vanadium iron aluminum silicide VFe₄AlSi₂ [R3̄m, no. 166] | r2SCAN shifted to the HSE06 gap | ordinary refractive index at 589 nm: 6.29 | refractive index along the c axis at 589 nm: 6.25
CsAlPo2 [C2/c] | r2SCAN+rVV10 | average net Bader charge per Cs atom: 0.77 e | average net Bader charge per Al atom: 1.80 e | average net Bader charge per Po atom: -1.29 e